Compound & Symmetry & Case & Method & Result \\
\hline
Bi$_2$MgLa & P4/nmm & - & r²SCAN+rVV10 & bare plasma frequency ω$_{pl}$ 3.77 eV; rms Fermi velocity ⟨v_F²⟩^(1/2) 6.78 ×10⁵ m/s; ρ$_0$ × λ 26.1 ×10⁻¹⁶ Ω m²; minimum plasma frequency 2.27 eV; largest principal value of ω$_p$ 4.33 eV; ρ × λ (best axis) 21.5 ×10⁻¹⁶ Ω m² \\
CuHfGe & Pnma & - & r2SCAN meta-GGA & reflectivity at 450 nm 45 %; reflectivity at 550 nm 51 %; reflectivity at 633 nm 48 %; reflectivity at 650 nm 47 % \\
HfZrTiNiPd3As4 & Pm & - & r2SCAN meta-GGA & resistivity × MFP, worst axis 253 ×10⁻¹⁶ Ω m² \\
InBaLi & I4/mmm & - & r2SCAN meta-GGA & interband part of Im ε(ω) at a photon energy of 3 eV 6.5; interband part of Im ε(ω) at a photon energy of 5 eV 3.6 \\
Sn$_2$NiSc & Cmcm & Mössbauer signal from 119Sn nuclei & r2SCAN meta-GGA & mean isomer shift δ with respect to CaSnO$_3$ or SnO$_2$ 1.66 mm/s \\
CrSr$_3$As$_3$ & Cmce & - & r²SCAN+rVV10 & average net Bader charge per Sr atom 1.42 e; average net Bader charge per Cr atom 0.81 e; average net Bader charge per As atom -1.69 e \\
Bi$_2$MgSr$_2$ & Cmc2$_1$ & - & r²SCAN+rVV10 shifted to the HSE06 gap & index of refraction along a at a wavelength of 589 nm 4.33; n (E ∥ b, λ = 589 nm) 4.15; n (E ∥ c, λ = 589 nm) 4.00 \\
tetragonal SmAg2Si2 & I4/mmm, tetragonal & - & r2SCAN meta-GGA & Bader volume averaged over Sm sites 18.9 Å^3; Bader volume averaged over Ag sites 18.9 Å^3; Bader volume averaged over Si sites 18.5 Å^3 \\
AlGa$_2$Ca & Cmcm & - & r2SCAN meta-GGA & resistivity × MFP, worst axis 20.5 ×10⁻¹⁶ Ω m² \\
Ga$_3$Co$_5$Mn$_2$ & R-3m & - & r2SCAN meta-GGA & maximum spin moment within an atomic sphere 3.17 μB \\
Al$_4$Ga$_3$CuBa$_2$ & P-4m2 & - & r2SCAN meta-GGA & absolute value of eQV_zz/h at the copper nucleus 12.1 MHz; highest NQR transition frequency for Cu 6.05 MHz \\
Sn$_4$In$_3$ & I4/mmm & - & r2SCAN meta-GGA & density of states at the Fermi level 0.48 per eV per atom \\
zirconium pyroarsenate & P2$_1$/c & - & r2SCAN meta-GGA & calculated smallest valence-to-conduction band separation at the same k-point 4.88 eV \\
Pd$_5$Fe & P-62m & - & r2SCAN meta-GGA & net spin moment 0.83 μ_B/atom \\
Tl2TbBiSe4 & P2/m & - & r²SCAN+rVV10 shifted to the HSE06 gap & long-wavelength index of refraction 3.30; optical dielectric constant 10.9; refractive index at 589 nm 4.10; long-wavelength birefringence 0.128; birefringence at 589 nm 0.225; direct-transition absorption onset at α = 1 × 10⁴ cm⁻¹ 1.74 eV \\
Ga$_6$Mn$_5$ & C2/m & - & r2SCAN meta-GGA & Bader volume averaged over Mn sites 12.9 Å^3; Bader volume averaged over Ga sites 16.8 Å^3 \\
SnLi$_4$Sb$_2$ & R-3m & - & HSE06 hybrid DFT & calculated smallest valence-to-conduction band separation at the same k-point 1.15 eV; calculated band gap in the presence of spin-orbit coupling 0.71 eV; calculated lowest direct energy gap with spin–orbit effects 0.96 eV \\
Sn$_2$Zn$_3$CuPt & P6$_3$/mmc & - & r2SCAN meta-GGA & interband part of Im ε(ω) at a photon energy of 0.5 eV 54; interband part of Im ε(ω) at a photon energy of 0.75 eV 34; interband part of Im ε(ω) at a photon energy of 1 eV 30; interband part of Im ε(ω) at a photon energy of 1.25 eV 32; interband part of Im ε(ω) at a photon energy of 1.5 eV 41; interband part of Im ε(ω) at a photon energy of 2 eV 29 \\
In$_5$MgCa$_6$ & Cmmm & - & r2SCAN meta-GGA & principal EFG component V$_{zz}$ at the Mg site 0.33 ×10²¹ V/m²; electric field gradient asymmetry η at the magnesium nucleus 0.33; absolute value of eQV_zz/h at the magnesium nucleus 1.61 MHz; highest NQR transition frequency for Mg 0.473 MHz \\
RhBi3 & Im-3 & - & r²SCAN+rVV10 & Bader volume averaged over Rh sites 20.6 Å^3; Bader volume averaged over Bi sites 30.3 Å^3 \\
Rh$_5$TaHf$_2$ & Pbam & - & r2SCAN meta-GGA & real part of the relative permittivity at 633 nm 5.9; imaginary relative permittivity (2nk) at 633 nm 23 \\
Mg2CoNpO6 & R3 & - & HSE06 hybrid DFT & calculated smallest valence-to-conduction band separation at the same k-point 3.29 eV \\
GaRu$_2$Sc$_2$ & Immm & - & r2SCAN meta-GGA & bare plasma frequency ω$_{pl}$ 3.90 eV; rms Fermi velocity ⟨v_F²⟩^(1/2) 4.24 ×10⁵ m/s; ρ$_0$ × λ 14.9 ×10⁻¹⁶ Ω m²; minimum plasma frequency 3.26 eV; largest principal value of ω$_p$ 4.33 eV; ρ × λ (best axis) 13.6 ×10⁻¹⁶ Ω m² \\
BiTa3O9 & P21/m & - & r2SCAN meta-GGA & electron density-of-states effective mass 1.4 m_e; conduction-band effective DOS at 300 K 4.1e+19 per cm³; energy offset of the second conduction band from the first 0.08 eV; m$_h$* 2.2 m_e; hole density-of-states effective mass 3.7 m_e; N$_V$ (300 K) 1.8e+20 per cm³ \\